Computed values

LiCaSb in P4/nmm, +3% biaxial strain in the (001) plane, other dimensions held by DFT-HSE06 => calculated smallest direct gap 1.605 eV
orthorhombic molybdenum hemicarbide, uniaxial [100] strain of +3% by DFT-PBE => density of states within about 0.4 eV of the Fermi level 0.626 states/eV per atom, energy relative to the unstrained cell 9.784 meV/atom, uniaxial stress, positive in tension 8.552 GPa
Cu3Au-type TiPt3, +1.2% biaxial strain parallel to (001) by DFT-r2SCAN => density of states within about 0.2 eV of the Fermi level 0.360 states/eV per atom, mean Fermi velocity 2.856 10⁵ m/s, energy relative to the unstrained cell 4.440 meV/atom, mean in-plane stress, positive in tension 4.029 GPa
Nb3Te4 in P63/m, -2% uniaxial strain along [1-100] by DFT-PBE => density of states within about 0.4 eV of the Fermi level 0.452 states/eV per atom, energy relative to the unstrained cell 2.188 meV/atom, uniaxial stress, positive in tension -1.336 GPa